Simulation summary

low-density a-InGaZnO4 (ρ = 5.24 g/cm³), Zn atom (bonded to 4 O; 2.97 Å from the defect) at an O vacancy (charge +2; the missing O was bonded to 2 Ga and 1 Zn; nearest metals Ga at 1.8 Å, Ga at 2.0 Å, Zn at 2.3 Å, Zn at 3.0 Å and Zn at 3.7 Å) / r2SCAN meta-GGA (remark: not checked against measurements; a learned potential made the glass; includes a lasting rearrangement of the glass; without the cell's charged background, about 0.2 eV higher per unit of positive charge; with the core hole its sign may differ) / Zn 1s binding energy shift in the initial-state approximation, relative to the Zn mean in the pristine film 0.44 eV / Zn 1s binding energy shift in the initial-state approximation, relative to the same atom without the defect 0.26 eV